- Cu3FeO3 (space group Amm2): r2SCAN+U theoretical density 6.47 g/cm³, signed distance to the hull of all other phases (positive above) 162 meV per atom
- Cs3I5Mn (space group I4/mcm), double counting: following, kelvin: 600: PBEsol+DMFT at 600 K spectral weight on magnetic ions normalised to the total at the poorer edge of the DMFT energy gap, assigned 0 if there is no gap or a broad band sets it 10 %